Simulation summary

r²SCAN predicts that interstitial Co in FeIr2 (space group Immm) has a binding energy of one added Co atom of -3.69 eV, a volume that one added Co atom takes up of 14.9 Å³ and a change of the cell's net moment with one Co atom added of 3.53 μB. r²SCAN gives an interstitial Co atom (Co(i)) in Ti4GeN2 (space group Cmcm, orthorhombic) a binding energy of one added Co atom of -2.94 eV, a volume that one added Co atom takes up of 13.0 Å³ and a change of the cell's net moment with one Co atom added of 0.00 μB. revTPSS gives an interstitial Co atom (Co(i)) in Hf2AlN MAX phase a binding energy of one added Co atom of -0.32 eV, a volume that one added Co atom takes up of 5.4 Å³ and a change of the cell's net moment with one Co atom added of 0.00 μB. revTPSS gives an interstitial Co atom (Co(i)) in MgZr3N (space group Pm-3m, cubic) a binding energy of one added Co atom of -1.17 eV, a volume that one added Co atom takes up of 5.3 Å³ and a change of the cell's net moment with one Co atom added of 0.00 μB. GGA-PBEsol predicts that an interstitial Co atom (Co(i)) in Zr6As2O (space group C2/m, monoclinic) has a binding energy of one added Co atom of -0.86 eV, a volume that one added Co atom takes up of 14.4 Å³ and a change of the cell's net moment with one Co atom added of 0.00 μB. LDA gives interstitial Co in Ru2Ge3 (space group Pbcn) (remark: may include the filling of a band) a binding energy of one added Co atom of -1.51 eV. r²SCAN predicts that an interstitial Co atom (Co(i)) in Ta3Ga2N (space group P4_132, cubic) has a binding energy of one added Co atom of -3.31 eV, a volume that one added Co atom takes up of 14.1 Å³ and a change of the cell's net moment with one Co atom added of 0.00 μB. r²SCAN gives interstitial Co in D022 TiAl3 (space group I4/mmm) a binding energy of one added Co atom of -0.97 eV, a volume that one added Co atom takes up of 14.4 Å³ and a change of the cell's net moment with one Co atom added of 0.00 μB.